{"compound": "TaVC", "space_group": "P-3m1", "system": "random alloy", "method": "DFT (r2SCAN)", "mean nearest-neighbour Ta–C distance [angstrom]": 2.16, "mean nearest-neighbour V–C distance [angstrom]": 2.06}
{"compound": "Zn₀.₇₅Mg₀.₂₅SiP₂", "space_group": "I4̄2d, no. 122", "system": "randomly substituted solid solution", "method": "DFT (r2SCAN)", "mean nearest-neighbour Mg–P distance [angstrom]": 2.49, "mean nearest-neighbour Zn–P distance [angstrom]": 2.38}
{"compound": "V3Si0.75Sb0.25", "space_group": "Pm-3n", "system": "random alloy", "method": "DFT (r2SCAN)", "mean nearest-neighbour V–Si distance [angstrom]": 2.62, "mean nearest-neighbour V–Sb distance [angstrom]": 2.73}
{"compound": "Sc0.25Ti0.75Pd2In", "space_group": "Fm-3m", "system": "random alloy", "method": "DFT (r2SCAN)", "mean nearest-neighbour Sc–Pd distance [angstrom]": 2.85, "mean nearest-neighbour Ti–Pd distance [angstrom]": 2.77}
{"compound": "Bi₂Ge₀.₅Mn₀.₅Te₄", "space_group": "R3̄m, no. 166", "system": "randomly substituted solid solution", "method": "r2SCAN+rVV10", "mean nearest-neighbour Ge–Te distance [angstrom]": 2.99, "mean nearest-neighbour Mn–Te distance [angstrom]": 2.93}
{"compound": "CuB₀.₁₂₅In₀.₈₇₅S₂", "space_group": "I4̄2d, no. 122", "system": "randomly substituted solid solution", "method": "DFT (r2SCAN)", "mean nearest-neighbour In–S distance [angstrom]": 2.48, "mean nearest-neighbour B–S distance [angstrom]": 1.99}
{"compound": "Ti₀.₂₅Al₀.₇₅B₂", "space_group": "P6/mmm, no. 191", "system": "randomly substituted solid solution", "method": "DFT (r2SCAN)", "mean nearest-neighbour Al–B distance [angstrom]": 2.38, "mean nearest-neighbour Ti–B distance [angstrom]": 2.39}
{"compound": "Cr₀.₀₆₂Mg₀.₉₃₈S", "space_group": "Fm3̄m, no. 225", "system": "randomly substituted solid solution", "method": "DFT (r2SCAN)", "mean nearest-neighbour Mg–S distance [angstrom]": 2.60, "mean nearest-neighbour Cr–S distance [angstrom]": 2.58}